DFT results

We ran B2GP-PLYP-D3(BJ)//ωB97X-D3(BJ) on the gas-phase dissociative electron attachment e⁻ + RuMeF → RuF⁻ + CH3 (remark: not checked against measurements) and found that its thermochemical threshold at 0 K is 1.15 eV.
We ran ωB97M-V//ωB97X-D3(BJ) on the dissociative attachment process e + SnF2Cl2 → F + SnFCl2⁻ in the gas phase (remark: not checked against measurements) and found that its thermochemical threshold at 0 K is 0.48 eV.
When the gas-phase ion-pair formation e⁻ + Zr(NH2)3(NMe2) → Zr(NH2)3⁺ + NMe2⁻ + e⁻ is calculated with ωB97M-V//ωB97X-D3(BJ) (remark: not checked against measurements), the thermochemical threshold at 0 K is 8.98 eV.
We ran PBE0-D3(BJ)//ωB97X-D3(BJ) on the gas-phase ion-pair formation e⁻ + Sn(tBu)(NMe2)3 → Sn(NMe2)3⁻ + tBu⁺ + e⁻ (remark: not checked against measurements) and found that its thermochemical threshold at 0 K is 6.64 eV.
When the gas-phase dissociative ionization e⁻ + ZrMe → Zr + CH3⁺ + 2 e⁻ is calculated with r2SCAN-D4//ωB97X-D3(BJ) (remark: not checked against measurements; a ground state's spin is unsure; an atom's spin-orbit lowering may be too small), the thermochemical threshold at 0 K is 12.80 eV.
We ran PBE0-D3(BJ)//ωB97X-D3(BJ) on the gas-phase ion-pair formation e⁻ + Ir(EtCp)(CO) → Ir(EtCp)⁻ + CO⁺ + e⁻ (remark: not checked against measurements; a ground state's spin is unsure) and found that its thermochemical threshold at 0 K is 16.05 eV.
When the gas-phase dissociative electron attachment e⁻ + Hf(NH2)2(NMe2)2 → Hf(NH2)(NMe2)2⁻ + NH2 is calculated with PBE0-D3(BJ)//ωB97X-D3(BJ) (remark: not checked against measurements), the thermochemical threshold at 0 K is 4.32 eV.
We ran CCSD(T)//ωB97X-D3(BJ) on gas-phase dissociative attachment (e + RuF(NH2) → NH2⁻ + RuF) (remark: not checked against measurements) and found that its thermochemical threshold at 0 K is 2.78 eV.